Calculated properties

Calculations on Al segregated at the Σ7 (321)[-111] symmetric tilt grain boundary in fcc Cu (on a Cu site at a distance of 0.7 Å from the grain boundary plane, 1 solute atom per 0.96 nm² of boundary) with r²SCAN (remark: this method missed its lab check) yield a solute binding energy relative to a substitutional site in bulk Cu, negative if bound of 0.00 eV.